Computed values

At the r2SCAN+rVV10 level, hexagonal Tb5Sb3 in No. 193 shows a D(EF) of 0.68 per eV per atom.
At the DFT (r2SCAN) level, orthorhombic Ag4Zn8In in No. 25 shows a D(EF) of 0.24 per eV per atom.
According to DFT (r2SCAN), La2IrAgC in P4/mmm has a D(EF) of 0.36 per eV per atom.
According to DFT (r2SCAN), RhPd2PtGe2 in Pmc21 has a D(EF) of 0.24 per eV per atom.
At the DFT (r2SCAN) level, CaPtSn in Pnma shows a D(EF) of 0.38 per eV per atom.
At the DFT (r2SCAN) level, tetragonal EuCo2P2 in No. 139 shows a D(EF) of 0.63 per eV per atom.
According to DFT (r2SCAN), monoclinic NbAu8Al2 in No. 12 has a D(EF) of 0.40 per eV per atom.
At the r2SCAN+rVV10 level, SrZnSb2 in P4/nmm shows a D(EF) of 0.13 per eV per atom.
At the DFT (r2SCAN) level, tetragonal Ru2RhPt in No. 99 shows a D(EF) of 1.07 per eV per atom.
According to DFT (r2SCAN), orthorhombic CaMg6Al in No. 38 has a D(EF) of 0.45 per eV per atom.
At the DFT (r2SCAN) level, orthorhombic Mg6Pt5Ga in No. 71 shows a D(EF) of 0.28 per eV per atom.
According to r2SCAN+rVV10, orthorhombic Nb3SiTe6 in No. 62 has a D(EF) of 0.35 per eV per atom.
According to DFT (r2SCAN), tetragonal ZrTa2Al in No. 99 has a D(EF) of 0.70 per eV per atom.
According to DFT (r2SCAN), tetragonal LaNi2SbAs in No. 129 has a D(EF) of 0.36 per eV per atom.
At the DFT (r2SCAN) level, orthorhombic Zr3Ni in No. 62 shows a D(EF) of 0.78 per eV per atom.
According to r2SCAN+rVV10, monoclinic BaGa2As in No. 8 has a D(EF) of 0.071 per eV per atom.